formula  space group  method  formation energy per atom [eV per atom]
Cr₂NiO₈Pb  P3̄m1, no. 164  r²SCAN+U  -1.59